Ti₄NbRu₅ (P4/mmm), (1 1 0) face, 6.5 Å film | r²SCAN+SOC | work function: 4.6 eV
GaAl₃As₃Sb (P3m1) | r²SCAN+D4 | calculated widest gap near the Fermi level: 0.559 eV | calculated gap between filled and empty levels: 0.559 eV
Sn₃GeSi₂N₈ (R3m), C at the N position (C_N) (next to 2 Si and 2 Sn), 1 in 16 | DFT (PBEsol) | substitution energy: 3.1 eV
Ti₄GaC₂As (P6̄m2) | HSE06 hybrid DFT | density of states within about 0.2 eV of the Fermi level: 0.411 states/eV per atom
InGa₃Al₃N₇ (R3m), neutral N vacancy defect (v_N) (site 2 of 7), 42-atom cell, from the pure elements | SevenNet-l3i5+D3(BJ) (machine-learned potential) | formation energy: 3.2 eV
Ca3HfZr2N6 (C2/m) | DFT (PBEsol) | hole mass (harmonic mean over directions): 0.387 m_e | shear modulus (Hill average): 134.7 GPa | Young's modulus (Hill average): 322.3 GPa | Poisson's ratio (Hill average): 0.196 | longitudinal speed of sound in a polycrystal: 7.671 km/s
A15 molybdenum, (0 0 1) face, 8.1 Å film | DFT-LDA (remark: doubtful) | density of states within about 0.2 eV of the Fermi level: 0.924 states/eV per atom
TiSi₄C₅ (Cm) | SevenNet-l3i5+D3(BJ) (machine-learned potential) | formation energy: -0.3 eV/atom
MgAlB₄ (P6/mmm), (112̄0) face, 6.1 Å film | DFT (PBEsol) | surface energy: 2.7 J/m2
Mo2GaB (P63/mmc) | DFT (PBEsol) | calculated band gap: 0.0 eV
Sc₃O (P6₃22) | HSE12s | calculated band gap: 0.0 eV
Ca₄O₃F₂ (C2/m), N at the O position (N_O) (6-fold site), 1 in 9 | HSE06 hybrid DFT | substitution energy: 5.6 eV
Ni3Al2 (Fdd2), (100) surface, 4.2 Å film | r2SCAN meta-GGA | work function: 4.7 eV
Sc₃Ir₂NiSn₃ (P6̄2m) | DFT (PBEsol) | elastic constant C44: 88.03 GPa | Poisson's ratio (Hill average): 0.289
Sc₅AuAl₄ (P4/mmm), (1 1 0) face, 4.8 Å film | HSEsol | work function: 3.4 eV
Ba₅Pt₂In (Fmmm), Zn at the In position (Zn_In), 1 in 4 | DFT (PBEsol) | density of states within about 0.4 eV of the Fermi level: 0.778 states/eV per atom